Simulation summary

According to r2SCAN meta-GGA, LaMnSi2 (space group No. 63) has a modulus of rigidity of 62 GPa and an elastic modulus of 150 GPa.